DFT results

Calculations on CsCuBrCl in Cmcm, no. 63 with r2SCAN+rVV10 yield a Cl 3p PDOS per atom integrated over occupied states of 5.7 and a mean energy of the filled chlorine 3p states measured from the valence band edge of -4.01 eV.
With r2SCAN, we obtain for ordered YHf0.5Zr0.5P2 in P2/m, no. 10 an Y 4d PDOS per atom integrated over occupied states of 2.1, a Hf 5d PDOS per atom integrated over occupied states of 2.9, a Zr 4d PDOS per atom integrated over occupied states of 2.9, a P 3p PDOS per atom integrated over occupied states of 3.9 and an E_F-referenced center of mass of the occupied P 3p partial DOS of -3.62 eV.